When an O atom (bonded to 2 In and 1 Ga; 3.87 Å from the defect) at interstitial H (charge -1; as a hydroxyl; nearest metals Ga at 2.4 Å, Ga at 2.5 Å, In at 2.6 Å, Zn at 3.0 Å and In at 3.1 Å) in amorphous InGaZnO_x (In/Ga/Zn molar ratio 5/1/3) is calculated with DFT (r2SCAN) (remark: not checked against measurements; a learned potential made the glass; it may ionize in a larger cell; metals trap two of the electrons, and in HSE06 such forms are almost never as stable as charge +1; includes a lasting rearrangement of the glass; without the cell's charged background, about 0.2 eV higher per unit of positive charge; with the core hole its sign may differ), the initial-state O 1s binding-energy shift (relative to its element's mean in the defect-free film) is -0.17 eV and the initial-state O 1s binding-energy shift (relative to the same atom without the defect) is 0.18 eV.

We ran r2SCAN molecular dynamics on one impact of a neutral 5 eV H atom on bare (111) face of Cu (perpendicular incidence, nominal impact point 0.1 Å from the topmost Cu, incidence axis 0.10 Å from Cu in the top layer and 1.36 Å from Cu 2.1 Å below that layer, Ts = 0 K) (remark: not checked against measurements; the total energy wasn't well conserved; one trajectory, not a mean; leaves out the loss to the electrons, which may be larger) and found that its kinetic energy of the reflected H is 4.69 eV and its share of its energy that the reflected H keeps is 93.8 %.

When the gas-phase dissociative electron attachment e⁻ + ZnMe(NHtBu) → Zn(NHtBu) + CH3⁻ is calculated with B2GP-PLYP-D3(BJ)//ωB97X-D3(BJ) (remark: not checked against measurements), the thermochemical threshold energy at 0 K is 3.22 eV.

When benzaldehyde adsorbed on Si(100)-(2×1), with one OH and one H on each dimer, and every OH on the same side of the row (coverage 0.85 per nm², reacted: its O on 1 Si, 1 of its C on 1 Si, inserted into a surface bond, and in the surface 1 Si-Si bond opened) is calculated with HSE06-D3//r2SCAN+rVV10 (remark: not checked against measurements; other products may be lower), the reactive adsorption energy from the gas (negative if exothermic) is -1.79 eV.

We ran DFT (r2SCAN) on the H_i defect in HfO2 (hafnium oxide) [Pca2_1] (μ_tot(q = +1) = 0 μB, μ_tot(q = 0) = 1 μB) (remark: one charge is never the lowest (negative U)) and found that its mass-weighted displacement ΔQ between the charge states (+1/0) is 2.66 amu^½ Å and its largest displacement of an atom between the charge states (+1/0) is 0.49 Å.

We ran ωB97X-D3(BJ) on gaseous InCl3(NH3)⁺ (doublet, cation of: amminetrichloroindium) and found that its Hirshfeld charge on the In atom is 0.70 e, its least positive Hirshfeld charge on one Cl atom is -0.14 e, its most positive Hirshfeld charge on one Cl atom is 0.02 e, its Hirshfeld charge on the ammine ligand is 0.40 e, its Hirshfeld spin population on the In atom is 0.01 and its lowest Hirshfeld spin population on one Cl atom is 0.00.

We ran HSE06-D3//r2SCAN+rVV10 on atomic H adsorbed on α-quartz SiO2(0001) with 9.7 geminal silanols per nm² (θ = 0.70 nm⁻²) (remark: the same calculation in r2SCAN+rVV10 missed its lab check) and found that its adsorption energy (negative if bound) is -0.03 eV and its adsorption energy (against half a free H2 molecule) is 2.23 eV.

When Ag on Si's site in CoSi [P213] is calculated with PBEsol + defect scattering theory (remark: not checked against measurements; only the initial slope, as a whole at.% may add far less; may not be converged with the cell's size; it's magnetic in only some functionals), the residual resistivity in the dilute limit is 559 μΩ cm per at.%.

When the aqueous cleavage of the Ge-O bond of GeF3-OGe(OH)3 (a cluster model of GeO2) by F⁻ (3 further explicit waters, etchant at 1 mol/L, associative path) is calculated with ωB97M-V/SMD//B3LYP-D4 (remark: this method missed its lab check), the Gibbs energy of the reactant complex relative to the separated reactants (25 °C) is 15.3 kJ/mol, the Gibbs energy of the first intermediate relative to the separated reactants (adduct, 25 °C) is -66.4 kJ/mol, the Gibbs energy of the second transition state relative to the separated reactants (Ge-O forms, 25 °C) is -59.2 kJ/mol, the Gibbs energy of the second intermediate relative to the separated reactants (adduct, 25 °C) is -89.6 kJ/mol, the Gibbs energy of the third transition state relative to the separated reactants (3 H transfers, 25 °C) is -55.2 kJ/mol and the Gibbs energy of the third intermediate relative to the separated reactants (adduct, 25 °C) is -73.8 kJ/mol.

We ran HSE06 ΔSCF on r2SCAN+rVV10 geometries on a surface Zr atom (bonded to 6 O, and to F of the adsorbate; 1.4 Å below the adsorbate-free surface's top heavy atom; one of 2 alike) beside reacted F2 (split into 2 × F (on Zr)) on hydroxylated monoclinic ZrO2(-111) surface (4.5 bridging OH/nm²) (θ = 0.75 nm⁻²) (remark: its lab check passed, but had no case like this; its calibration, in a metal, may not carry over; other products may be lower; less sure for a transition metal in a compound) and found that its core-level Zr 3d5/2 binding energy (from the vacuum level of the adsorbate-free surface, calibrated to one measured line) is 186.33 eV.

When the gas-phase dissociative ionization e⁻ + NEtMe2 → NEtMe + CH3⁺ + 2 e⁻ (parent molecule: ethyldimethylamine) is calculated with PBE0-D3(BJ)//ωB97X-D3(BJ), the thermochemical threshold energy at 0 K is 13.10 eV.

When polar orthorhombic (Pca21) Hf0.5Zr0.5O2 ((001) film at +3% biaxial strain, one quasi-random Hf16Zr16O64 cell, lowest unconstrained path found for polarization reversal in 32 formula units) is calculated with DFT (PBEsol) (remark: not checked against measurements; the path passes a structure below both polar states; its saddle is one of uniform reversal), the switching barrier is 5.8 meV per formula unit.

We ran r2SCAN+rVV10 on a free-standing (01-12) film of 14 cation layers cut from α (corundum, R-3c) Al2O3 (indexed on a 4.8 × 4.8 × 13.0 Å cell, bare) (remark: this method missed its lab check) and found that its change from the bulk in the spacing between cation layers 1 and 2 (counted from the surface, mean of both faces) is -9.8 %, its change from the bulk in the spacing between cation layers 2 and 3 (counted from the surface, mean of both faces) is 2.8 %, its change from the bulk in the spacing between cation layers 3 and 4 (counted from the surface, mean of both faces) is -1.1 %, its change from the bulk in the spacing between cation layers 4 and 5 (counted from the surface, mean of both faces) is 0.1 %, its change from the bulk in the spacing between cation layers 5 and 6 (counted from the surface, mean of both faces) is 0.0 % and its change from the bulk in the spacing between cation layers 6 and 7 (counted from the surface, mean of both faces) is 0.0 %.

When ZnEt2 adsorbed on bare β-Si3N4(0001) (coverage 0.67 per nm², intact) is calculated with rev-vdW-DF2//r2SCAN+rVV10 (remark: not checked against measurements; the surface is metastable, as it has a lower form; at best metastable, as a reacted form is lower in r2SCAN+rVV10), the adsorption energy (negative if bound) is -0.59 eV.

When the reaction CHCHCHCHC* + O* → CHCCHCHC* + OH* on Ni(111) is calculated with rev-vdW-DF2 (remark: not checked against measurements), the reaction energy (each species adsorbed separately) is -0.06 eV.

We ran ωB97M-V//ωB97X-D3(BJ) on gaseous NiOI (name: iodooxonickel) (remark: not checked against measurements) and found that its adiabatic electron affinity is 3.42 eV.